Simulation summary

crystal & system & theory & remark & longest intra-adsorbate Mo-P bond length [Å] & longest intra-adsorbate F-P bond length [Å] \\
\hline
Mo(PF$_{3}$)$_{6}$ on Mo(110) with 4.6 preadsorbed N atoms per nm² & surface cell area 1.75 nm² & rev-vdW-DF2 & the search may have missed a lower arrangement of the layer & 2.38 & 1.58 \\
adsorbed Mo(PF$_{3}$)$_{6}$ on β-phase Mo$_{2}$N(001) with a mixed Mo–N termination & - & rev-vdW-DF2 & - & 2.37 & 1.60 \\